Calculations on TbNi2Ga in Pmma with PBE (remark: 4f moments left out) yield a total magnetic moment per atom of 0.00 μB/atom.

Calculations on Cs₃Y₂PdSb₃ in #59 with r²SCAN+rVV10 yield a density of 5.23 g cm⁻³, a decomposition energy ΔEd (compound minus competing phases) of 124 meV per atom and a cohesive energy of 3.51 eV/atom.

With HSE06, we obtain for Lu₂Mn₃Se₆ in #21 a calculated Eg (direct) of 1.05 eV.

With r²SCAN+U, we obtain for manganese tungstate in #109 a density of 7.17 g cm⁻³ and a decomposition energy ΔEd (compound minus competing phases) of 95 meV per atom. Experiment gives MnWO4 (huebnerite, P2/c) a density of 7.1 g/cm³.

Calculations on HgSeS₂ in #5 with r²SCAN+rVV10 (remark: the crystal is unstable) yield an energy release (−ΔE) on reactive uptake of O₂ of 3.42 eV per molecule.

With HSEsol, we obtain for LiCuO₂ in #14 a formation energy per atom of -1.13 eV/atom.

With r²SCAN, we obtain for Mg2CdAs2 in P3m1 a total magnetic moment per atom of 0.00 μB/atom.

With HSEsol, we obtain for Cs₂Pt₃Se₄ in #166 a formation energy per atom of -0.88 eV/atom.

Calculations on Ni7Be3Zn2 in P4/mmm with r²SCAN yield a G-modulus of 91 GPa and a Young's modulus of 237 GPa.

With r²SCAN+rVV10, we obtain for BaMgGa3 in I-4m2 a formation energy per atom of -0.46 eV/atom.

With r²SCAN, we obtain for Cs₂Ni(CN)₃ in #82 a total magnetic moment per atom of 0.00 μB/atom.

Calculations on beryllium hydride in #21 with HSE06 yield a calculated electronic band gap of 4.97 eV.

With HSE06, we obtain for AgTiO₂F perovskite a calculated electronic band gap of 2.77 eV.

Calculations on Ac₂FeCrO₆ in #148 with r²SCANh yield a largest atom-resolved magnetic moment of 3.97 Bohr magnetons, a saturation magnetization of 0.19 T and a FM stabilisation energy against the most favourable competing order of -14 meV per magnetic atom.

Calculations on vacancy-ordered double perovskite cesium hexabromoplatinate in #225 with rev-vdW-DF2 yield a cell volume per atom of 33.3 Å³/atom.

With r²SCAN, we obtain for Ti₅CrSi₄ in #83 (no spin) a bulk modulus K of 162 GPa.

Calculations on BeNi₂F₉ in #1 with r²SCAN+U (remark: the magnetic order is undecided) yield a largest atom-resolved magnetic moment of 2.22 Bohr magnetons, a saturation magnetization of 0.27 T and a FM stabilisation energy against the most favourable competing order of 0.0 meV per magnetic atom.

With r²SCAN+rVV10, we obtain for Cu₃TaTe₂Se₂ in #35 a formation energy per atom of -0.43 eV/atom.

With a learned potential, which relaxed it where DFT didn't, we obtain for Zr5BeAs3 in P63/mcm an equilibrium volume predicted by a machine-learned interatomic potential of 17.49 Å³/atom, a formation energy after relaxation with a machine-learned potential only of -0.996 eV/atom and an energy above hull (E_hull) from relaxation with only a machine learning interatomic potential of 62 meV per atom.

Calculations on Cs3Mn2F6 in I4/mmm with r²SCAN+U yield a total magnetic moment per atom of 0.00 μB/atom.

With HSE06, we obtain for AgAsSe₂ in #9 a calculated Eg (direct) of 1.04 eV. In experiments on AgAsSe2 (rocksalt (B1), Fm-3m), the band gap is 0.9 eV.

Calculations on MgSi(OH)₆ in #4 with G0W0 with the Bethe-Salpeter equation (from r²SCAN) yield a lowest direct exciton energy (G0W0+BSE) of 8.79 eV and a calculated excitonic binding energy entering the optical bandgap of 0.80 eV.

With r²SCAN+U, we obtain for Cr₃SnO₆ in #148 a density of 5.07 g cm⁻³ and a decomposition energy ΔEd (compound minus competing phases) of 87 meV per atom.

With r²SCAN+rVV10, we obtain for Cs₂Te₃ in #36 a density of 4.83 g cm⁻³, a decomposition energy ΔEd (compound minus competing phases) of -15 meV per atom and a cohesive energy of 2.74 eV/atom.